Calculated properties

DFT (r2SCAN) run on Cs3CuF5 [P4/mbm] finished: formation energy from the elements = -2.60 eV per atom
PET-MAD-S 1.6+D3(BJ) (machine-learned potential) run on rhombohedral CdCl₂ [R3̄m] finished: formation energy from the elements = -1.42 eV per atom; vs experimental value: formation enthalpy -391.5 kJ/mol (C19, 298.15 K)